{"formula": "(11-20) Co₂La surface", "sg": "#191", "case": "9.7 Å film", "xc": "DFT-PBEsol", "mean density of states in a window of roughly ±0.2 eV centred on EF [states/eV per atom]": 1.218, "spin polarisation in the vicinity of the Fermi level [%]": -50.42, "largest single-site spin moment (m_max) [Bohr magnetons]": 1.179}
{"formula": "Sc2RuAl3", "sg": "P63/mmc", "case": "(10-10) surface, 4.6 Å film", "xc": "DFT (r2SCAN)", "mean density of states in a window of roughly ±0.2 eV centred on EF [states/eV per atom]": 0.702}
{"formula": "(001) AuGa₅Ti₆ surface", "sg": "#71", "case": "11.8 Å film", "xc": "DFT-PBEsol", "mean density of states in a window of roughly ±0.2 eV centred on EF [states/eV per atom]": 0.939}
{"formula": "(100) Ag₂GaZn₈ surface", "sg": "#12", "case": "6.7 Å film", "xc": "DFT-PBEsol", "mean density of states in a window of roughly ±0.2 eV centred on EF [states/eV per atom]": 0.265}
{"formula": "Co4NiCu2", "sg": "R3m", "case": "(11-20) surface, 4.9 Å film", "xc": "r2SCAN+rVV10", "mean density of states in a window of roughly ±0.2 eV centred on EF [states/eV per atom]": 0.691, "largest single-site spin moment (m_max) [Bohr magnetons]": 2.131}
{"formula": "(100) β-As₂Ni surface", "case": "9.5 Å film", "xc": "DFT (r2SCAN)", "mean density of states in a window of roughly ±0.2 eV centred on EF [states/eV per atom]": 0.286}
{"formula": "Cd₅S₄Se", "sg": "#166", "xc": "vdW-DF", "mean density of states in a window of roughly ±0.2 eV centred on EF [states/eV per atom]": 0.081}
{"formula": "Sc5PSe4", "sg": "I4/m", "case": "(100) surface, 8.5 Å film", "xc": "hybrid DFT (HSE06)", "mean density of states in a window of roughly ±0.2 eV centred on EF [states/eV per atom]": 0.375}